DFT results

Within r2SCAN meta-GGA, Sm6Ni16Si7 in Fm-3m (remark: 4f levels left out) is found to have a calculated band gap Eg of 0.00 eV.
Within r2SCAN meta-GGA, Pb8Tc2O11 in P4/nnc is found to have a calculated band gap Eg of 0.45 eV.